DFT results

r²SCAN+rVV10 on rescaled r²SCAN geometries gives the V_Mo–Br complex in Mo<sub>3</sub>Si (Pm-3n) (remark: not checked against measurements; the small cell strains the interstitial, raising its energy) a log₁₀(N<sub>vac</sub>/N<sub>host</sub>) for a trapped Br fraction of 0.5 at T = 100 °C of -101.5, a log₁₀(N<sub>vac</sub>/N<sub>host</sub>) for a trapped Br fraction of 0.5 at T = 400 °C of -56.6 and a log₁₀(N<sub>vac</sub>/N<sub>host</sub>) for a trapped Br fraction of 0.5 at T = 800 °C of -35.8.